{"formula": "Ba2CoO3", "sg": "Immm, orthorhombic", "xc": "r2SCAN", "density of states within about 0.4 eV of the Fermi level [states/eV per atom]": 0.291, "spin polarisation near the Fermi level [%]": -64.02, "highest zone-centre vibration of the computed cell [cm⁻¹]": 492.9, "largest spin moment on one atom [μB]": 1.418}
{"formula": "HfTa2Zr3N6", "sg": "P-6m2, hexagonal", "case": "using the HfTa2Nb3N6 cell parameters", "xc": "HISS", "density of states within about 0.4 eV of the Fermi level [states/eV per atom]": 0.274}
{"formula": "AgAu2Cu2", "sg": "C2/m", "xc": "r2SCAN+SOC", "density of states within about 0.4 eV of the Fermi level [states/eV per atom]": 0.274, "energy of mixing from Au3Cu2 and Ag3Cu2 in the C2/m structure [meV/atom]": -30.69}
{"formula": "HgBe2S2Te", "sg": "P3m1", "xc": "PBEsol", "density of states within about 0.4 eV of the Fermi level [states/eV per atom]": 0.256}
{"formula": "ZnAg3Zr4Bi4", "sg": "I4mm, tetragonal", "case": "using the Mg3ZnZr4Bi4 cell parameters", "xc": "HSE06", "density of states within about 0.4 eV of the Fermi level [states/eV per atom]": 0.659}
{"formula": "Ta3P5", "sg": "Cmcm, orthorhombic", "case": "+3% (010) biaxial strain", "xc": "vdW-DF-cx", "density of states within about 0.4 eV of the Fermi level [states/eV per atom]": 0.508}
{"formula": "La2LuZr3Ga4", "sg": "C222", "xc": "LDA", "density of states within about 0.4 eV of the Fermi level [states/eV per atom]": 1.092}
{"formula": "Sr2YScPt4Zn2", "sg": "C222, orthorhombic", "xc": "LDA", "density of states within about 0.4 eV of the Fermi level [states/eV per atom]": 0.517}